{"formula": "Al6Fe5", "sg": "Immm, No. 71", "case": "(010) plane strained biaxially by +1%", "xc": "GGA-PBEsol", "D(E) averaged from about 0.4 eV below to about 0.4 eV above E_F [states/eV per atom]": 0.916, "spin polarisation near the Fermi level [%]": -44.13, "maximum local spin moment [μ_B]": 1.743, "elastic strain energy [meV per atom]": 2.009, "average in-plane stress (tensile positive) [GPa]": 2.236}
{"formula": "CuWSe4", "sg": "P2/c", "xc": "LDA+U", "D(E) averaged from about 0.4 eV below to about 0.4 eV above E_F [states/eV per atom]": 0.523}
{"formula": "Ga2PtNiZr8", "sg": "P422, No. 89", "xc": "v2-sregTM", "D(E) averaged from about 0.4 eV below to about 0.4 eV above E_F [states/eV per atom]": 1.221}
{"formula": "PbFeGe", "sg": "Pbcm, No. 57", "xc": "MS-PBEl", "D(E) averaged from about 0.4 eV below to about 0.4 eV above E_F [states/eV per atom]": 0.608, "spin polarisation near the Fermi level [%]": -16.74, "maximum local spin moment [μ_B]": 2.437}
{"formula": "Al6Ga2Mn", "sg": "P-62c, No. 190", "xc": "SOGGA", "D(E) averaged from about 0.4 eV below to about 0.4 eV above E_F [states/eV per atom]": 0.320, "energy relative to the P-62m ordering with 0% unlike pairs [meV per atom]": 56.24}
{"formula": "Ni2GeSe4", "sg": "Fd-3m, No. 227", "xc": "PBEsol+SOC", "D(E) averaged from about 0.4 eV below to about 0.4 eV above E_F [states/eV per atom]": 0.652}
{"formula": "Ta2NbW8", "sg": "C2/m", "case": "at 1.5 GPa", "xc": "r²SCAN", "D(E) averaged from about 0.4 eV below to about 0.4 eV above E_F [states/eV per atom]": 0.405}
{"formula": "SnNb2Ba3O9", "sg": "P-3m1, No. 164", "case": "(10-10) plane strained biaxially by +2%", "xc": "LDA", "D(E) averaged from about 0.4 eV below to about 0.4 eV above E_F [states/eV per atom]": 0.294}
{"formula": "Al3B5N5As3", "sg": "P3m1", "case": "on the lattice of Al3B5N5P3", "xc": "r2SCAN+rVV10", "D(E) averaged from about 0.4 eV below to about 0.4 eV above E_F [states/eV per atom]": 0.296}
{"formula": "Fe6Cu3PdRu2", "sg": "P4/mmm", "case": "on the lattice of Fe6Cu3PdNi2", "xc": "r²SCAN", "D(E) averaged from about 0.4 eV below to about 0.4 eV above E_F [states/eV per atom]": 0.728, "spin polarisation near the Fermi level [%]": -34.41, "maximum local spin moment [μ_B]": 3.064}
{"formula": "C20H20F6O4PS12", "sg": "P-1", "xc": "rVV10", "D(E) averaged from about 0.4 eV below to about 0.4 eV above E_F [states/eV per atom]": 0.068}
{"formula": "IrCoTi8", "sg": "P2_1/m, No. 11", "case": "[001], [100] shear strain component = +0.75%", "xc": "GGA-PBEsol", "D(E) averaged from about 0.4 eV below to about 0.4 eV above E_F [states/eV per atom]": 1.264, "elastic strain energy [meV per atom]": 0.170, "shear component of the stress tensor [GPa]": 0.484}
{"formula": "ordered SnS0.2Se1.6Te0.2", "sg": "P3m1, No. 156", "xc": "rSCAN", "D(E) averaged from about 0.4 eV below to about 0.4 eV above E_F [states/eV per atom]": 0.112}
{"formula": "Mo15Ta", "sg": "Pm-3m, No. 221", "xc": "HSE12", "D(E) averaged from about 0.4 eV below to about 0.4 eV above E_F [states/eV per atom]": 0.399}
{"formula": "ordered Ba0.5Ca1.5Au3Cu", "sg": "R3m, No. 160", "xc": "vdW-DF-cx", "D(E) averaged from about 0.4 eV below to about 0.4 eV above E_F [states/eV per atom]": 0.508}
{"formula": "AgCo2S4", "sg": "Fd-3m, No. 227", "case": "under 2.5 GPa", "xc": "GGA-PBEsol", "D(E) averaged from about 0.4 eV below to about 0.4 eV above E_F [states/eV per atom]": 0.500}
{"formula": "Ba3FeSb2O6", "sg": "P-3m1", "xc": "r²SCAN", "D(E) averaged from about 0.4 eV below to about 0.4 eV above E_F [states/eV per atom]": 0.313, "spin polarisation near the Fermi level [%]": -36.30, "maximum local spin moment [μ_B]": 3.762}
{"formula": "ordered Ba0.5Ca1.5Rh3Cu", "sg": "R3m, No. 160", "xc": "vdW-DF-cx", "D(E) averaged from about 0.4 eV below to about 0.4 eV above E_F [states/eV per atom]": 0.961}
{"formula": "Mn4WNb", "sg": "P-3m1, No. 164", "case": "(0001) plane strained biaxially by +2%", "xc": "GGA-PBEsol", "remark": "doubtful: the average over energy may be far from the value at the Fermi level itself, and can even change the other way", "D(E) averaged from about 0.4 eV below to about 0.4 eV above E_F [states/eV per atom]": 1.418}
{"formula": "Bi2Cu4Ni5Sb", "sg": "P3m1, No. 156", "case": "in the unit cell of Ni5Cu4Sn2Sb", "xc": "vdW-DF", "D(E) averaged from about 0.4 eV below to about 0.4 eV above E_F [states/eV per atom]": 0.508}
{"formula": "ordered PtSSe0.5Te0.5", "sg": "P1, No. 1", "case": "ordering with Cm symmetry, 54% of pairs unlike", "xc": "r2SCAN+rVV10", "D(E) averaged from about 0.4 eV below to about 0.4 eV above E_F [states/eV per atom]": 0.254}
{"formula": "BiSnAu2", "sg": "P-6m2, No. 187", "case": "ordering with P-6m2 symmetry, 50% of pairs unlike", "xc": "HSE", "D(E) averaged from about 0.4 eV below to about 0.4 eV above E_F [states/eV per atom]": 0.344}
{"formula": "Mn2Au5", "sg": "C2/m", "case": "no spin", "xc": "SCAN+rVV10", "D(E) averaged from about 0.4 eV below to about 0.4 eV above E_F [states/eV per atom]": 0.911, "ΔE vs. FM start [meV per Mn atom]": 2523}
{"formula": "LuSe5", "sg": "Cmcm, No. 63", "case": "(010) plane strained biaxially by -3%", "xc": "rev-vdW-DF2", "D(E) averaged from about 0.4 eV below to about 0.4 eV above E_F [states/eV per atom]": 0.418, "elastic strain energy [meV per atom]": 16.65, "average in-plane stress (tensile positive) [GPa]": -3.627}